Calculated properties

| crystal | symmetry | functional | remark | formation enthalpy [eV atom⁻¹] |
|---|---|---|---|---|
| orthorhombic AlRu2La2 | Immm, no. 71 | PBEsol | - | -0.34 |
| trigonal GaCu2Ni3 | P-3m1, no. 164 | HSE06 | doubtful: it includes the strain energy of another functional's geometry | -0.14 |